| compound | space group | system | method | remark | result |
|---|---|---|---|---|---|
| Zr3Si3N8 | No. 174 | - | DFT-PBE | doubtful | hole mass (harmonic mean over directions) 3.545 m_e |
| CsNa2CuTe2 | No. 99 | - | DFT (LDA) | - | hole mass (harmonic mean over directions) 0.341 m_e |
| ordered WS1.5Se0.5 | No. 8 | - | PBE+D3(BJ) | - | hole mass (harmonic mean over directions) 0.680 m_e |
| Y3AlO6 | No. 8 | +1.2% biaxial strain in the (001) plane | DFT-PBE | - | hole mass (harmonic mean over directions) 3.116 m_e |
| PbS2O5 | No. 14 | +2% biaxial strain in the (001) plane | DFT-PBEsol | - | hole mass (harmonic mean over directions) 1.667 m_e; energy relative to the unstrained cell 0.952 meV/atom; mean in-plane stress, positive in tension 0.867 GPa |
| ordered In0.5Ga0.5N | No. 8 | -1.5% uniaxial strain along [010], other dimensions held | DFT-PBEsol | doubtful: the gap is so narrow that the bands may be inverted | hole mass (harmonic mean over directions) 0.160 m_e |
| SrPb3S2Se2 | R-3m | - | DFT-PBE | - | hole mass (harmonic mean over directions) 0.217 m_e |
| scandium tantalate | No. 115 | on the lattice of YTaO4 | revPBE | - | hole mass (harmonic mean over directions) 1.553 m_e |
| cubic perovskite strontium hafnate | - | at 4 GPa | DFT-PBE | doubtful | hole mass (harmonic mean over directions) 1.243 m_e |
| Ga7P6As | No. 160 | +4.5% shear strain between [0001] and [1-100] | DFT-PBE | - | hole mass (harmonic mean over directions) 0.210 m_e; energy relative to the unstrained cell 6.109 meV/atom; shear stress 2.068 GPa |
| GeHf2O6 | C222 | +1% biaxial strain in the (100) plane | DFT-PBE | doubtful | hole mass (harmonic mean over directions) 2.789 m_e |
| GeBiInTe4 | - | two-dimensional structure, +0.5% biaxial strain in its plane | DFT-PBE | doubtful | hole mass (harmonic mean over directions) 0.352 m_e |
| BaSrZr2O6 | No. 38 | -0.75% uniaxial strain along [010] | DFT (LDA) | - | hole mass (harmonic mean over directions) 1.270 m_e |
| CdSnO2 | No. 99 | - | mBJ | - | hole mass (harmonic mean over directions) 0.885 m_e |
| SnSi3Se8 | P-4 | - | WC | doubtful | hole mass (harmonic mean over directions) 0.473 m_e |
| InAlO3 | No. 160 | -1% biaxial strain in the (11-20) plane | DFT-PBEsol | doubtful | hole mass (harmonic mean over directions) 1.472 m_e |
| KLaSn2O6 | No. 123 | - | PBE+D3(BJ) | doubtful | hole mass (harmonic mean over directions) 1.867 m_e |
| Sc4Al3N7 | No. 166 | -1% biaxial strain in the (0001) plane | DFT-PBEsol | - | hole mass (harmonic mean over directions) 0.439 m_e; energy relative to the unstrained cell 3.648 meV/atom; mean in-plane stress, positive in tension -5.736 GPa |
| MgPb2S2Se | No. 71 | - | WC | - | hole mass (harmonic mean over directions) 0.239 m_e |
| La2ScAlO6 | No. 123 | at 2 GPa | DFT-PBEsol | doubtful | hole mass (harmonic mean over directions) 0.911 m_e |
| TiSiC2 | P3m1 | - | DFT (LDA) | doubtful | hole mass (harmonic mean over directions) 0.700 m_e |
| Mg3Cd2Zn3O8 | No. 156 | +3% uniaxial strain along [1-100], other dimensions held | PBE+D3 | - | hole mass (harmonic mean over directions) 0.799 m_e |
| Sr3ZrSn2O9 | No. 164 | - | DFT-PBEsol | - | hole mass (harmonic mean over directions) 1.160 m_e |
| MgAl2S2Se2 | No. 109 | - | DFT (LDA) | - | hole mass (harmonic mean over directions) 0.465 m_e |
| Sc5InN6 | No. 10 | - | DFT-r2SCAN | - | hole mass (harmonic mean over directions) 0.473 m_e |
| Pb3HfZr2O9 | P3m1 | -1.5% biaxial strain in the (0001) plane | LAK | - | hole mass (harmonic mean over directions) 0.909 m_e; energy relative to the unstrained cell 6.458 meV/atom; mean in-plane stress, positive in tension -4.382 GPa |
| ordered Sn0.5Si0.5O2 | No. 5 | - | vdW-DF-cx | - | hole mass (harmonic mean over directions) 1.948 m_e |
| HfTiN2Cl2 | Pmm2 | - | WC | doubtful | hole mass (harmonic mean over directions) 0.407 m_e |
| defect chalcopyrite cadmium indium telluride | - | - | DFT (LDA) | - | hole mass (harmonic mean over directions) 0.150 m_e |
| In5Al2N7 | No. 5 | +1.6% biaxial strain in the (001) plane, other dimensions held | rev-vdW-DF2 | doubtful | hole mass (harmonic mean over directions) 0.175 m_e |
| ordered AlAs0.25Sb0.75 | No. 156 | - | rSCAN | - | hole mass (harmonic mean over directions) 0.235 m_e |
| ordered Sn0.25Si0.75O2 | No. 12 | - | DFT-PBEsol | - | hole mass (harmonic mean over directions) 1.311 m_e |